First-principles data

rhombohedral AgNaSn₂F₆ in R3 by PBEsol -> C11 47.63 GPa, C12 35.95 GPa, C13 28.88 GPa, C33 73.79 GPa, C44 10.40 GPa
MnInSn in I4mm by MACE-MPA-0 (machine-learned potential) (remark: doubtful: the cell is unstable against strain in DFT) -> C11 65.95 GPa, C12 36.81 GPa, C13 41.60 GPa, C33 59.68 GPa, C44 -29.61 GPa
rhombohedral InB₄N₃As₂ in R3m by MACE-MPA-0 (machine-learned potential) (remark: doubtful: it relaxed to a cell whose proportions differ from the given one's by over 8%) -> C11 174.4 GPa, C12 193.3 GPa, C13 119.1 GPa, C33 380.7 GPa, C44 73.99 GPa
cubic KZnSb in F-43m by PET-OMat-S (machine-learned potential) -> C11 61.45 GPa, C12 6.59 GPa, C44 -4.83 GPa